{"compound": "indium gallium oxide (amorphous, 2 In per 1 Ga)", "system": "O atom (bonded to 4 In; 3.05 Å from the defect) at interstitial H (charge -1; as a hydroxyl; nearest metals In at 2.6 Å, In at 2.6 Å, Ga at 2.8 Å, Ga at 2.9 Å and In at 2.9 Å)", "method": "HSE06 on r2SCAN geometries", "remark": "such values missed their lab check; a learned potential made the glass; it may ionize in a larger cell; metals trap two of the electrons, and in HSE06 such forms are almost never as stable as charge +1; includes a lasting rearrangement of the glass", "quadrupole coupling C_Q of ¹⁷O [MHz]": 1.93}
{"compound": "a-InGaZnO (In:Ga:Zn = 1:1:2)", "system": "O atom (bonded to 1 In, 1 Ga and 2 Zn; 3.49 Å from the defect) at an O vacancy with one H 3.4 Å away (charge -1; as H on metal; the missing O was bonded to 1 Ga and 3 Zn; the metals nearest to the vacant site are Zn at 1.5 Å, Ga at 1.6 Å, Zn at 2.8 Å, Zn at 3.3 Å and Zn at 3.4 Å)", "method": "HSE06 on r2SCAN geometries", "remark": "such values missed their lab check; a learned potential made the glass; metals trap two of the electrons, and in HSE06 such forms are almost never as stable as charge +1", "quadrupole coupling C_Q of ¹⁷O [MHz]": 2.10}
{"compound": "indium gallium oxide (amorphous, 1 In per 5 Ga)", "system": "O atom (bonded to 2 Ga; to 3 Ga without the defect; 2.46 Å from the defect) at an O vacancy holding one H (charge -1; as H on metal; the missing O was bonded to 3 Ga; nearest metals Ga at 1.7 Å, Ga at 1.8 Å, Ga at 2.2 Å, In at 3.2 Å and Ga at 3.4 Å)", "method": "r2SCAN", "remark": "such values missed their lab check; a learned potential made the glass; metals trap two of the electrons, and in HSE06 such forms are almost never as stable as charge +1", "quadrupole coupling C_Q of ¹⁷O [MHz]": -4.92, "field-gradient asymmetry η": 0.63}
{"compound": "indium zinc oxide (amorphous, 2 In per 1 Zn)", "system": "O atom (bonded to 1 In and 3 Zn; 3.76 Å from the defect) at an O vacancy holding one H (charge +1; as H on metal; the missing O was bonded to 3 In and 1 Zn; nearest metals In at 2.0 Å, Zn at 2.2 Å, In at 2.2 Å, In at 2.7 Å and Zn at 3.3 Å)", "method": "HSE06 on r2SCAN geometries", "remark": "such values missed their lab check; a learned potential made the glass; the sign means little, as η is near 1", "quadrupole coupling C_Q of ¹⁷O [MHz]": -0.96}
{"compound": "indium zinc oxide (amorphous, 5 In per 1 Zn)", "system": "O atom (bonded to 2 In and 1 Zn; 2.50 Å from the defect) at interstitial H (charge -1; as H on metal; nearest metals In at 1.8 Å, In at 1.9 Å, Zn at 2.2 Å, Zn at 3.5 Å and In at 3.5 Å)", "method": "HSE06 on r2SCAN geometries", "remark": "such values missed their lab check; a learned potential made the glass; usually not the lowest form at this charge", "quadrupole coupling C_Q of ¹⁷O [MHz]": 3.19}
{"compound": "a-InGaZnO (In:Ga:Zn = 2:3:1)", "system": "O atom (bonded to 3 In and 1 Zn at 2.13 to 2.23 Å), quenched sample no. 5, free of defects", "method": "LAK on r2SCAN geometries", "remark": "such values missed their lab check; a learned potential made the glass", "quadrupole coupling C_Q of ¹⁷O [MHz]": 2.45}
{"compound": "a-InGaZnO (In:Ga:Zn = 3:2:1)", "system": "O atom (bonded to 2 In and 1 Ga at 1.87 to 2.12 Å), quenched sample no. 7, free of defects", "method": "r2SCAN with semicore states", "remark": "such values missed their lab check; a learned potential made the glass", "quadrupole coupling C_Q of ¹⁷O [MHz]": 5.21}
{"compound": "a-InGaZnO (In:Ga:Zn = 1:4:1)", "system": "O atom (bonded to 1 In and 2 Ga; 3.18 Å from the defect) at an O vacancy (charge +2; the missing O was bonded to 1 In, 1 Ga and 1 Zn; nearest metals Zn at 2.2 Å, In at 2.4 Å, Ga at 2.7 Å, Ga at 3.2 Å and Ga at 3.8 Å)", "method": "LAK on r2SCAN geometries", "remark": "such values missed their lab check; a learned potential made the glass", "quadrupole coupling C_Q of ¹⁷O [MHz]": 4.30}
{"compound": "amorphous In-Zn oxide (In:Zn = 1:2)", "system": "O atom (bonded to 4 Zn at 1.92 to 2.14 Å), defect-free, quenched sample 7", "method": "LAK on r2SCAN geometries", "remark": "such values missed their lab check; a learned potential made the glass; the sign means little, as η is near 1", "quadrupole coupling C_Q of ¹⁷O [MHz]": -2.23}
{"compound": "gallium zinc oxide (amorphous, 1 Ga per 5 Zn)", "system": "O atom (bonded to 1 Ga and 2 Zn; 2.79 Å from the defect) at interstitial H (charge -1; as a hydroxyl; nearest metals Ga at 2.4 Å, Zn at 2.4 Å, Zn at 2.8 Å, Zn at 3.0 Å and Zn at 3.1 Å)", "method": "r2SCAN", "remark": "such values missed their lab check; a learned potential made the glass; metals trap two of the electrons, and in HSE06 such forms are almost never as stable as charge +1; includes a lasting rearrangement of the glass", "quadrupole coupling C_Q of ¹⁷O [MHz]": 5.35, "field-gradient asymmetry η": 0.54}
{"compound": "gallium zinc oxide (amorphous, 1 Ga per 1 Zn)", "system": "O atom (bonded to 1 Ga and 3 Zn; 2.84 Å from the defect) at an O vacancy (charge +2; the missing O was bonded to 2 Ga and 1 Zn; nearest metals Zn at 2.0 Å, Ga at 2.2 Å, Ga at 2.9 Å, Zn at 3.3 Å and Ga at 3.5 Å)", "method": "r2SCAN", "remark": "such values missed their lab check; a learned potential made the glass", "quadrupole coupling C_Q of ¹⁷O [MHz]": 1.77, "field-gradient asymmetry η": 0.59}
{"compound": "a-InGaZnO (In:Ga:Zn = 2:1:2)", "system": "O atom (bonded to 3 In and 1 Ga; 2.88 Å from the defect) at interstitial H (charge -1; as a hydroxyl; nearest metals In at 2.6 Å, Zn at 2.6 Å, Zn at 2.6 Å, In at 2.7 Å and In at 2.8 Å)", "method": "r2SCAN", "remark": "such values missed their lab check; a learned potential made the glass; it may ionize in a larger cell; metals trap two of the electrons, and in HSE06 such forms are almost never as stable as charge +1", "quadrupole coupling C_Q of ¹⁷O [MHz]": 1.51, "field-gradient asymmetry η": 0.28}